DFT results

ωB97M-V//ωB97X-D3(BJ) predicts that the formation of the AlH₂⁺/SiH₃⁻ ion pair in electron collisions with free AlH₂(SiH₃) molecules (remark: not checked against measurements) has a minimum energy thermochemically required for the reaction at 0 K of 8.53 eV.

LAK on r²SCAN geometries gives an H atom (neighbours Ga at 1.71 Å (which has 4 O), Zn at 1.72 Å (3 O); nearest O at 2.65 and 2.73 Å) at an O vacancy holding one H (charge +1; as H on metal; the missing O was bonded to 1 In, 1 Ga and 1 Zn; nearest metals Zn at 1.7 Å, Ga at 2.0 Å, In at 2.6 Å, Ga at 3.1 Å and Ga at 3.2 Å) in amorphous In-Ga-Zn oxide (In:Ga:Zn = 1:3:2) (remark: such values missed their lab check, which had only other elements; a learned potential made the glass) a quadrupolar coupling C_Q(²H) of 0.068 MHz and an asymmetry parameter η of the electric field gradient tensor of 0.32.

LAK on r²SCAN geometries gives an O atom (neighbours Zn at 1.98 Å (which has 4 O), In at 2.08 Å (4 O), Ga at 2.20 Å (4 O), In at 2.39 Å (6 O); 1.7 Å from the defect) at an O vacancy holding one H (charge 0; as H on metal; the missing O was bonded to 2 In and 2 Ga; nearest metals In at 1.7 Å, Zn at 1.8 Å, Ga at 2.2 Å, Ga at 3.2 Å and Ga at 3.6 Å) in amorphous In-Ga-Zn oxide (In:Ga:Zn = 2:3:1) (remark: not checked against measurements; a learned potential made the glass; it may ionize in a larger cell; this form is never the stable one in HSE06) a contact hyperfine parameter for O-17 of -55.4 MHz, a principal value of A(¹⁷O) with the smallest magnitude of -38.6 MHz, an intermediate-magnitude principal value of the ¹⁷O hyperfine tensor of -39.0 MHz and an oxygen-17 principal hyperfine parameter A of largest magnitude of -88.7 MHz.

RPBE//rev-vdW-DF2 gives the reaction AlH3(N(CH3)3)* → AlH3* + N(CH3)3* on Al/Ni-terminated NiAl(110) precovered with 3.7 (Cp) per nm² (1.64 nm² cell) (remark: only an estimate, as no saddle converged; the clean surface's cell may differ in width; the clean surface's value is doubtful; the top lies below the separated reactants or products) a transition-state energy relative to that on the clean surface, both referenced to the gas phase of 0.78 eV.

r²SCAN+rVV10 with PBEsol's Born charges and ε∞ predicts that (Y, Mo) co-doped rutile TiO₂ with 2 Y and 1 Mo on Ti sites in 8 formula units (lowest arrangement found, stress-free, space group Imm2, the ideal rutile cell's axes a ≤ b, single domain at 0 K and fixed strain) (remark: this method missed its lab check; the cell is polar, so this may be a frozen ferroelectric's response; undoped rutile TiO2 comes out much too soft) has a minimum eigenvalue of the total (electronic + ionic) dielectric tensor of 16.7, an intermediate principal static relative permittivity of 33.2 and a static relative permittivity εr (maximum principal value) of 64.9.

r²SCAN predicts that an In atom (bonded to 5 O at 2.06 to 2.27 Å) in In-Ga-O in the amorphous phase (In:Ga at. ratio 3:1) (defect-free, quenched sample 2) (remark: such values missed their lab check, which had only other elements; a learned potential made the glass) has a ¹¹⁵In quadrupolar coupling constant C_Q of -273 MHz and an asymmetry parameter η of the electric field gradient tensor of 0.49.

ωB97M(2)//PBE0-D3(BJ) gives the gas-phase reaction MoI3 + NH3 → MoI2(NH2) + HI (remark: not checked against measurements) a reaction enthalpy at 298 K of 54.8 kJ mol⁻¹.

r²SCAN-D4//ωB97X-D3(BJ) gives the gas-phase oxidative addition of HI to Ni(PF₃)₃ to form NiHI(PF₃)₃ (remark: the same calculation in ωB97M-V missed its lab check on transition metals' reaction enthalpies; the path may end in a higher isomer of the product) an enthalpy of reaction at 298 K of -94.2 kJ mol⁻¹.